Calculations on a pair of neutral K and Ta atoms in vacuum (lowest electronic state found, relative to the separated-atom limit) with scalar-relativistic Hartree-Fock (remark: not checked against measurements) yield an interaction energy at a separation of 0.3 Å of 7990.9 eV, an interaction energy at a separation of 0.35 Å of 5332.9 eV, an interaction energy at a separation of 0.4 Å of 3672.8 eV, an interaction energy at a separation of 0.45 Å of 2572.3 eV, an interaction energy at a separation of 0.5 Å of 1841.2 eV and an interaction energy at a separation of 0.6 Å of 1015.9 eV.

With scalar-relativistic MP2, we obtain for a pair of neutral Kr and Xe atoms in vacuum (lowest electronic state found, relative to the separated-atom limit) (remark: the same calculation in r2SCAN missed its lab check on noble gases' repulsion below 80 eV) an interaction energy at a separation of 0.35 Å of 7734.5 eV, an interaction energy at a separation of 0.4 Å of 5338.8 eV, an interaction energy at a separation of 0.7 Å of 986.9 eV, an interaction energy at a separation of 0.8 Å of 604.0 eV, an interaction energy at a separation of 0.9 Å of 386.3 eV and an interaction energy at a separation of 1 Å of 259.3 eV.

Calculations on a pair of neutral Ge and La atoms in vacuum (lowest electronic state found, relative to the separated-atom limit) with scalar-relativistic r²SCAN (remark: not checked against measurements; r2SCAN's free La atom has a configuration that isn't the lowest in CCSD(T)) yield an interaction energy at a separation of 1 Å of 199.9 eV, an interaction energy at a separation of 1.1 Å of 132.8 eV, an interaction energy at a separation of 1.2 Å of 89.35 eV, an interaction energy at a separation of 1.3 Å of 59.96 eV, an interaction energy at a separation of 1.4 Å of 39.76 eV and an interaction energy at a separation of 1.5 Å of 25.88 eV.

With scalar-relativistic LDA, we obtain for a pair of neutral I and Ba atoms in vacuum (lowest electronic state found, relative to the separated-atom limit) (remark: not checked against measurements) an interaction energy at a separation of 0.35 Å of 10444.8 eV, an interaction energy at a separation of 0.4 Å of 7252.7 eV, an interaction energy at a separation of 0.45 Å of 5189.5 eV, an interaction energy at a separation of 0.5 Å of 3790.0 eV, an interaction energy at a separation of 0.6 Å of 2078.3 eV and an interaction energy at a separation of 0.7 Å of 1256.3 eV.